First-principles data

compound & symmetry & theory & ΔE$_{f}$ [eV/atom] \\
\hline
Cs$_{2}$MnSe$_{3}$ & No. 63 & r²SCAN+rVV10 & -1.09 \\